Simulation summary

When RbNa2BO3 in Pmmn is calculated with r2SCAN+U ΔSCF, the Stokes shift ΔS of Eu²⁺ is 0.54 eV.
When W<sub>2</sub>MoReC<sub>4</sub> in Pmm2 is calculated with r²SCAN, the D<sub>calc</sub> is 14.12 g cm⁻³, the energy above the lowest-energy combination of other phases is 15 meV atom⁻¹, the atomisation energy per atom is 7.55 eV/atom and the density of states at the Fermi level is 0.16 per eV per atom.
We ran r²SCAN on NaAlS<sub>2</sub> in R-3m and found that its D<sub>calc</sub> is 2.66 g cm⁻³, its energy above the lowest-energy combination of other phases is 41 meV atom⁻¹ and its atomisation energy per atom is 4.02 eV/atom.
When Pb<sub>3</sub>LaO<sub>4</sub>I in Cmcm is calculated with HSE06+D3, the theoretical electronic band gap is 3.14 eV.